Relaxed structures from a DFT study of interstitial O near the interface of amorphous HfO2 on monolayer MoS2

They can include metastable forms and reference structures, such as a clean host or a free molecule. Learned potentials proposed many of the starting structures, and made any amorphous part.

A periodic cell (H16Hf92Mo32O193S64, charge -2), relaxed in HSE06+D3(BJ):
397
Lattice="12.6898 10.9897 0 -12.6898 10.9897 0 0 0 19.6023" pbc="T T T"
S -3.522 4.065 1.55
S -0.353 4.064 1.546
S -5.127 6.826 1.533
S -1.944 6.812 1.516
S 1.227 6.82 1.523
S 4.378 6.833 1.542
S 7.56 6.826 1.512
S -9.87 9.583 1.537
S -6.718 9.573 1.55
S -3.547 9.576 1.545
S -0.353 9.581 1.506
S 2.817 9.584 1.526
S 9.159 9.601 1.545
S -8.303 12.32 1.542
S -5.136 12.321 1.527
S -1.951 12.328 1.537
S 1.222 12.317 1.535
S 4.386 12.321 1.541
S 7.565 12.321 1.537
S -6.721 15.063 1.528
S -3.536 15.059 1.52
S -0.356 15.055 1.525
S 5.976 15.059 1.538
S -1.944 17.805 1.502
S 1.233 17.811 1.522
S -0.344 20.576 1.516
S 1.224 1.326 1.555
S 2.799 4.065 1.557
S 5.974 9.582 1.551
S 10.754 12.329 1.572
S 2.802 15.056 1.552
S 4.379 17.824 1.557
Mo -1.935 8.649 3.041
Mo -3.541 16.899 3.042
Mo -1.931 19.639 3.039
Mo -0.353 0.403 3.092
Mo -1.939 3.172 3.1
Mo 1.223 3.154 3.101
Mo -6.71 5.906 3.071
Mo -3.538 5.911 3.062
Mo -0.356 5.909 3.064
Mo 2.808 5.907 3.075
Mo 5.978 5.911 3.057
Mo -5.135 8.649 3.073
Mo -8.297 8.66 3.088
Mo 1.227 8.655 3.05
Mo 4.392 8.66 3.076
Mo 7.56 8.652 3.059
Mo -9.884 11.404 3.091
Mo -6.713 11.404 3.079
Mo -3.548 11.412 3.062
Mo -0.363 11.396 3.066
Mo 2.801 11.405 3.08
Mo 5.976 11.407 3.081
Mo 9.148 11.414 3.085
Mo 1.218 14.143 3.084
Mo 4.393 14.148 3.082
Mo -8.294 14.151 3.082
Mo -5.128 14.155 3.059
Mo -1.949 14.162 3.072
Mo 7.565 14.152 3.072
Mo -0.359 16.896 3.05
Mo 2.805 16.892 3.077
Mo 1.23 19.641 3.058
S 1.218 1.314 4.631
S -3.543 4.092 4.616
S -0.354 4.102 4.625
S 2.822 4.083 4.626
S -5.123 6.823 4.605
S -1.953 6.828 4.584
S 1.229 6.831 4.602
S 4.402 6.824 4.604
S 7.57 6.823 4.587
S 9.162 9.542 4.566
S -9.889 9.563 4.62
S -6.707 9.573 4.627
S -3.528 9.553 4.565
S -0.353 9.553 4.575
S 2.8 9.565 4.608
S 5.984 9.567 4.617
S -8.292 12.321 4.622
S -5.129 12.33 4.606
S -1.963 12.32 4.602
S 1.205 12.304 4.611
S 4.388 12.317 4.62
S 7.555 12.327 4.619
S 10.734 12.317 4.628
S -6.702 15.077 4.601
S -3.543 15.082 4.596
S -0.364 15.085 4.603
S 2.811 15.064 4.621
S 5.983 15.07 4.609
S -1.956 17.809 4.572
S 1.222 17.81 4.602
S 4.397 17.808 4.613
S -0.351 20.53 4.586
H -3.645 10.123 6.689
H 9.035 10.127 6.677
H -1.443 7.426 6.99
H -1.44 18.465 6.978
H -3.656 3.423 7.15
O -10.206 13.021 7.224
O 2.471 13.017 7.192
H -3.638 14.406 7.153
O -0.613 2.582 7.34
O -0.78 10.673 7.252
O 11.921 10.683 7.266
O 9.173 10.798 7.349
O -0.615 13.572 7.319
O -0.557 18.541 7.346
O -0.562 7.518 7.36
O -3.518 10.798 7.358
Hf 10.741 12.194 7.549
H -6.369 16.43 7.479
H 6.32 16.455 7.488
O 1.598 4.78 7.62
O -5.959 6.337 7.595
O 6.731 6.315 7.567
O 3.63 6.651 7.621
Hf -1.949 12.193 7.552
O 1.612 15.787 7.598
O 3.646 17.661 7.655
O 4.3 9.832 7.808
O -7.347 14.894 7.82
O 5.34 14.906 7.8
O -8.375 9.836 7.865
O -3.707 13.807 7.909
O 8.963 13.815 7.907
O -10.774 9.819 7.993
O 1.896 9.802 7.951
Hf 1.057 2.872 8.341
Hf 3.609 4.762 8.279
Hf 3.084 11.526 8.31
O -7.512 12.107 8.287
O 5.168 12.108 8.259
Hf 1.056 13.877 8.316
Hf 3.615 15.772 8.292
O -1.681 16.02 8.333
O -1.672 5.016 8.357
Hf -0.043 9.298 8.406
Hf -9.582 11.539 8.361
Hf -0.021 20.299 8.419
O -5.128 9.022 8.513
O 7.561 9.019 8.478
Hf 0.098 16.839 8.548
Hf 0.105 5.837 8.582
Hf 3.243 8.257 8.616
Hf -9.432 8.264 8.668
Hf -6.079 13.587 8.692
Hf 6.59 13.605 8.668
Hf 5.968 10.245 8.851
Hf -6.709 10.256 8.907
O 1.281 7.545 9.045
O 1.283 18.541 9.039
O 7.5 11.685 9.247
O 1.083 1.145 9.326
Hf -5.478 7.101 9.3
Hf 7.216 7.091 9.265
O -5.174 11.683 9.258
O 1.06 12.148 9.3
O -1.98 8.865 9.41
Hf -3.588 10.091 9.431
Hf 9.107 10.079 9.409
O -2.194 11.709 9.446
O 10.48 11.72 9.443
O -1.976 19.862 9.411
O -3.58 6.448 9.464
O -3.584 17.44 9.452
O 2.98 3.234 9.573
Hf -3.066 4.422 9.632
O -7.38 8.134 9.614
O 5.291 8.135 9.552
O 2.973 14.234 9.556
O -5.187 15.378 9.565
Hf -3.064 15.412 9.625
O 7.501 15.381 9.57
O 0.583 4.274 9.906
O 0.569 15.285 9.856
O 3.68 5.586 10.149
O 3.772 16.549 10.175
O 0.45 9.735 10.346
O 3.17 11.179 10.311
O -9.477 11.205 10.371
O -0.485 17.568 10.428
O 0.461 20.718 10.372
O -0.478 6.57 10.455
O -6.715 13.532 10.544
O 5.963 13.55 10.532
O -1.562 3.21 10.605
O -1.552 14.202 10.579
O 3.047 8.321 10.732
O 8.454 8.568 10.848
O -6.854 10.624 10.841
O 5.799 10.595 10.784
O 3.049 19.251 10.766
O -4.214 8.571 10.882
O 6.472 6.252 11.043
Hf -2.452 7.38 10.958
O 8.585 13.642 11.023
O -4.095 13.657 11.021
Hf -2.456 18.364 10.962
O -6.179 6.253 11.096
Hf 0.888 7.972 11.181
Hf -11.48 11.516 11.213
Hf 1.173 11.536 11.191
Hf 0.879 18.94 11.18
Hf -8.064 7.011 11.347
Hf 4.607 7.014 11.275
O 8.896 10.95 11.315
O -3.799 10.96 11.332
Hf -2.351 12.575 11.32
Hf 10.339 12.563 11.333
Hf 2.937 4.032 11.442
O -2.405 5.365 11.39
Hf 7.124 12.076 11.431
Hf 3.008 14.997 11.449
O -2.397 16.351 11.375
Hf -5.562 12.103 11.531
Hf -5.847 15.177 11.557
Hf 6.872 15.176 11.564
Hf -0.448 15.695 11.618
Hf -0.477 4.692 11.655
Hf 4.044 10.233 11.863
O 1.579 16.435 11.931
O 1.502 5.461 11.964
Hf -8.573 10.297 11.964
O 1.831 2.313 12.108
O -1.011 8.303 12.123
O 1.865 13.292 12.07
O -1.043 19.277 12.14
O -0.608 0.773 12.21
O 4.871 4.261 12.237
O -0.614 11.784 12.236
O 4.94 15.296 12.286
O 5.177 8.619 12.496
O -7.438 8.655 12.489
O -10.561 10.273 12.516
O 2.082 10.276 12.49
Hf 8.292 9.328 12.769
Hf -4.364 9.351 12.812
O -4.458 4.695 13.027
O -3.325 7.434 13.004
O 1.526 7.925 13.041
O 4.569 11.659 13.039
O 6.899 13.445 13.037
O -5.774 13.521 13.026
O -4.496 15.776 12.984
O -3.402 18.428 12.988
O 1.533 18.894 13.019
O 3.738 6.548 13.073
O 7.153 10.905 13.174
O -7.951 11.601 13.191
O 3.83 17.589 13.217
O -5.442 10.94 13.295
O -2.862 12.694 13.277
O 9.853 12.691 13.306
O -0.277 14.579 13.297
O -0.334 3.599 13.38
O 9.98 9.852 13.543
O -0.478 17.159 13.55
O -2.678 9.895 13.564
O 2.866 15.028 13.635
O 2.779 4.068 13.673
O -0.454 6.166 13.691
Hf 1.78 6.106 13.984
Hf 1.871 17.093 13.968
O 6.019 5.981 14.125
Hf -1.567 7.992 14.072
Hf 1.408 13.616 14.11
Hf -1.628 18.931 14.105
Hf 1.36 2.604 14.15
O -6.614 6.038 14.22
Hf 11.219 11.351 14.154
Hf -1.509 11.451 14.185
Hf -4.077 14.125 14.217
Hf 4.977 7.73 14.331
Hf 8.586 14.02 14.284
Hf 4.648 4.498 14.392
Hf -4.561 6.295 14.392
Hf -7.544 7.897 14.381
O -5.393 8.294 14.382
O 7.165 8.359 14.357
Hf 1.612 9.505 14.395
Hf 5.927 11.922 14.443
Hf -4.649 17.325 14.389
Hf 1.612 20.439 14.382
O -0.406 9.699 14.548
Hf 4.701 15.539 14.459
O -0.423 20.577 14.578
O -10.956 11.526 14.678
O 1.79 11.558 14.69
Hf -6.618 11.822 14.733
O -9.185 9.019 14.866
O 3.557 9.12 14.853
O -7.857 13.51 15.029
O 4.864 13.55 15.13
Hf -1.043 15.846 15.08
O -2.708 17.166 15.078
Hf -1.073 4.775 15.227
O -2.62 6.164 15.151
O 1.012 15.58 15.229
O 0.992 4.561 15.349
O -0.151 12.803 15.323
O -2.359 14.364 15.258
O -0.197 1.767 15.356
O 3.47 5.977 15.398
O 1.276 7.583 15.376
O -4.95 12.861 15.447
O 1.382 18.512 15.361
O -2.457 3.27 15.469
O -4.831 4.532 15.493
O -7.048 9.947 15.454
O 7.586 12.772 15.523
O -4.871 15.548 15.501
O 3.403 16.726 15.523
O 5.72 10.365 15.675
O -2.596 8.662 15.831
O 10.234 11.509 15.83
O 9.906 8.694 15.887
O -2.446 11.732 15.941
O 2.354 2.592 16.095
O 2.359 13.623 16.075
O 5.257 7.85 16.347
O -0.757 17.67 16.26
O 7.826 6.983 16.424
O -7.482 7.665 16.436
O 5.214 4.549 16.472
O -4.76 6.912 16.464
Hf 7.088 8.925 16.54
O -0.664 6.465 16.557
Hf -5.567 8.865 16.6
O -11.047 9.658 16.648
O -4.616 10.516 16.552
O 5.364 15.535 16.588
O 1.658 9.717 16.664
Hf -11.353 11.693 16.725
Hf 1.345 11.761 16.725
Hf 3.914 9.544 16.848
Hf -8.79 9.483 16.855
Hf -1.323 13.224 17.011
Hf -8.341 13.466 16.971
O -0.711 15.186 17.042
Hf -1.415 2.042 17.058
Hf -2.471 7.126 17.123
O -6.784 12.166 17.103
Hf 4.298 13.51 17.09
Hf -2.64 17.979 17.112
O -0.788 4.018 17.183
O 8.12 10.514 17.201
Hf 1.345 15.059 17.212
Hf 0.771 18.73 17.21
Hf 1.299 3.954 17.306
Hf -5.422 5.069 17.323
Hf 0.859 7.726 17.268
Hf 10.297 10.109 17.344
Hf -2.368 10.2 17.344
O -9.325 11.509 17.298
O 3.381 11.563 17.314
Hf 3.834 5.987 17.395
O 12.109 11.087 17.424
Hf -4.699 12.485 17.442
Hf -5.445 15.99 17.369
Hf 3.894 17.073 17.435
O -0.583 11.247 17.497
Hf 7.804 12.537 17.493
O 1.696 5.911 17.831
O 3.075 7.931 17.78
O 1.627 16.979 17.823
O 5.857 12.602 17.914
O -3.039 13.808 17.921
O 3.105 18.944 17.881
O 0.634 2.177 18.023
O 3.322 3.992 18.026
O -1.048 8.476 17.967
O -6.979 9.631 18.044
H -6.855 10.604 18.01
O 0.651 13.318 17.982
H -3.167 14.788 18.007
O 3.326 15.052 18.044
O -3.557 16.427 18.026
O -1.108 19.404 17.96
O -3.807 8.579 18.145
O 5.671 9.462 18.133
O -5.583 14.219 18.146
O 7.902 14.424 18.121
O 9.781 12.265 18.206
O -3.474 5.672 18.259
O 8.956 8.447 18.263
O 5.695 6.093 18.469
H 5.872 10.331 18.498
H -3.099 4.875 18.638
O -6.938 6.029 18.562
O -3.379 11.356 18.564
H 5.877 6.936 18.89
H -3.893 8.777 19.083
H -6.737 6.716 19.199
H 8.834 8.333 19.205
